Formula; Space group; System; Functional; Remark; Transverse orbital magnetoresistance Δρ/ρ at Bλ = 100 T nm (averaged over three axes) [%]; Transverse orbital magnetoresistance Δρ/ρ at Bλ = 1000 T nm (averaged over three axes) [%]; Ordinary (orbital) longitudinal magnetoresistance averaged over three axes at a field–mean-free-path product of 100 T nm [%]; Ordinary (orbital) longitudinal magnetoresistance averaged over three axes at a field–mean-free-path product of 1000 T nm [%]
orthorhombic MoCoB; Pnma; at the r2SCAN equilibrium geometry, lattice constants ordered b < a < c; LAK + Boltzmann transport with a constant mean free path; not checked against measurements; 2.0; 56; 0.69; 14
shandite-type Pd3Pb2Se2; -; crystal structure from r2SCAN; r²SCAN + Boltzmann transport with a constant mean free path; not checked against measurements; 2.9; 90; 1.4; 22